{"compound": "Se4 Sn1 Zr1", "space_group": "No. 44", "method": "r2SCAN+rVV10", "layer thickness between outermost atomic planes [Å]": 4.39, "basal spacing of the crystal [Å]": 7.45, "closest atomic contact between neighboring layers [Å]": 3.80}
{"compound": "marcasite-type RuTe₂", "system": "V_Te, in the growth limit that most favours this defect", "method": "r2SCAN with HSE06 band edges", "remark": "further charges may be stable", "formation energy with the Fermi level at midgap [eV]": 3.01}
{"compound": "Na2MgSi5O12", "space_group": "P2/c", "system": "O vacancy, site 4g at 0.32 0.02 0.62", "method": "DD-RSH-CAM", "(0/2+) level relative to the valence band maximum [eV]": 5.63, "(0/2+) level's depth below the conduction band minimum [eV]": 3.81, "acceptor ionization energy (-/0) [eV]": 7.93, "(-/0) level's depth below the conduction band minimum [eV]": 1.51, "(2-/-) level relative to the valence band maximum [eV]": 8.49, "(2-/-) level's depth below the conduction band minimum [eV]": 0.95}
{"compound": "CsNH2SO3", "space_group": "P21/c", "system": "(100) surface, ending in H over O", "method": "r2SCAN", "surface energy per unit area [J m⁻²]": 0.15}
{"compound": "Ir1 O9 P3(011̄)", "space_group": "No. 2", "system": "O-terminated, with P beneath, from the bulk band edges", "method": "HSE06", "electron affinity [eV]": 4.55}
{"compound": "AgMgO2", "space_group": "Cmmm", "system": "(010) surface, ending in O over 2 Mg and, on the other side, ending in O over 2 Ag", "method": "r2SCAN", "averaged surface energy E_surf [J m⁻²]": 1.22, "azimuthally averaged mean surface stress (tensile > 0) [N/m]": 1.7}
{"compound": "Ca₂(C₂O₄)Cl₂·2H₂O", "space_group": "No. 12", "system": "hole trapped by its own lattice distortion", "method": "r2SCAN", "E_ST [eV]": 1.21, "trap level above the valence band edge [eV]": 3.16, "lattice distortion energy [eV]": 1.95, "hopping activation energy E_a [eV]": 1.21}
{"compound": "Ca1 Fe4 O12 Sr3(100)", "space_group": "No. 38", "system": "O-terminated, with Fe₂O₃ beneath", "method": "r2SCAN", "electron work function [eV]": 5.98}
{"compound": "zinc-blende CdTe", "space_group": "No. 216", "system": "V_Te-V_Te complex", "method": "HSE06", "remark": "shallow levels aren't counted", "highest stable charge state q_max [e]": 4, "lowest stable charge state q_min [e]": 0}
{"compound": "CuMoO₄-III", "space_group": "No. 2", "method": "r2SCAN", "calculated band-gap energy [eV]": 1.24}
{"compound": "Ge4 Se3 Te1", "space_group": "No. 160", "system": "N_Se, in the growth limit that most favours this defect", "method": "r2SCAN+rVV10 with HSE06 band edges", "formation energy (charge 0, Fermi level at VBM) [eV]": 2.67, "formation energy (charge -1, Fermi level at VBM) [eV]": 2.67}
{"compound": "Ge1 O4 Sr2", "space_group": "No. 14", "system": "V_O, 4e Wyckoff site, (x, y, z) = (0.33, 0.75, 0.31)", "method": "DD-RSH-CAM", "remark": "further charges may be stable", "emission linewidth at 300 K for hole capture by the 0 charge state [eV]": 0.69}
{"compound": "BaCa5Te6", "space_group": "C2/m", "system": "Ba on Ca's site, site 4g at 0 0.33 0, in the growth that favours it most", "method": "r2SCAN+rVV10 with HSE06 band edges", "formation energy with the Fermi level at midgap [eV]": 0.31}
{"compound": "Cu2 S3 Si1", "space_group": "No. 36", "system": "Hᵢ, in the growth limit that most favours this defect", "method": "r2SCAN with HSE06 band edges", "formation energy with the Fermi level at midgap [eV]": 1.59}
{"compound": "Al4SnO7", "space_group": "Pmn21", "system": "(210) surface, ending in AlO3 over Al", "method": "r2SCAN", "surface energy per unit area [J m⁻²]": 0.98}
{"compound": "monoclinic HfO2", "space_group": "P21/c", "system": "Mg on Hf's site next to Si on Hf's site", "method": "r2SCAN", "complex binding energy for Mg_Hf[2-] + Si_Hf[0] -> (Mg_Hf-Si_Hf)[2-] (energy cost of separating the pair) [eV]": 0.55}